Computed values

Q: What does a mean-field microkinetic model on r2SCAN+rVV10//rev-vdW-DF2 (worse than guessing on published processes) give for thermal ALD of Ru on Ru(0001) from Ru(CH2CHCHCH2)(CO)3, then H2O (doses: 10 Pa for 2 s then 100 Pa for 10 s, with 5 s purges) (remark: this model missed its lab check; the precursor already loosens a ligand as it lands; the model has no sink for the precursor's carbon, so any that stays limits growth; no sign that the precursor is stable)?
A: The highest temperature of the ALD window (scanned from 50 to 400 °C) is 400 °C.

Q: What does a mean-field microkinetic model on RPBE//rev-vdW-DF2 (worse than guessing on published processes) give for Mo(110) surface under thermal ALD of Mo with Mo(CH₂CHCH₂)₄, O₃ and H₂ supplied in turn (doses: 10 Pa for 2 s then 100 Pa for 10 s then 100 Pa for 10 s, with 5 s purges) (remark: this model missed its lab check; the precursor already loosens a ligand as it lands; the model has no sink for the precursor's carbon, so any that stays limits growth; no sign that the precursor is stable; saturation is unsure, as dense layers rebuild the surface)?
A: The highest temperature of the ALD window (scanned from 50 to 400 °C) is 400 °C.

Q: What does a mean-field microkinetic model on optB88-vdW//rev-vdW-DF2 (worse than guessing on published processes) give for thermal ALD of Rh on Rh(111) from Rh(CH2CHCHCH2)Cp, then O2, then H2 (doses: 10 Pa for 2 s then 100 Pa for 10 s then 100 Pa for 10 s, with 5 s purges) (remark: this model missed its lab check; the precursor already loosens a ligand as it lands; the model has no sink for the precursor's carbon, so any that stays limits growth; no sign that the precursor is stable)?
A: The highest temperature of the ALD window (scanned from 50 to 400 °C) is 400 °C.

Task: estimate the a mean-field microkinetic model on r2SCAN+rVV10//rev-vdW-DF2 (worse than guessing on published processes) result for thermal ALD of Ir on Ir(111) from Ir(acac)(CO)2, then HI, then H2 (doses: 10 Pa for 2 s then 100 Pa for 10 s then 100 Pa for 10 s, with 5 s purges, acac: acetylacetonate) (remark: this model missed its lab check; the model has no sink for the precursor's carbon, so any that stays limits growth; no sign that the precursor is stable).
Answer: highest temperature of the ALD window (scanned from 50 to 400 °C) 350 °C

Q: What does a mean-field microkinetic model on r2SCAN+rVV10//rev-vdW-DF2 (worse than guessing on published processes) give for thermal ALD of Ni2Si on Ni-terminated δ-Ni2Si(100) (axes b < a < c) from Ni(EtCp)2, then SiCl4, then H2 (doses: 10 Pa for 2 s then 100 Pa for 10 s then 100 Pa for 10 s, with 5 s purges) (remark: this model missed its lab check; growth from the precursor alone may be false; the model has no sink for the precursor's carbon, so any that stays limits growth; no sign that the precursor is stable)?
A: The highest temperature of the ALD window (scanned from 50 to 400 °C) is 400 °C.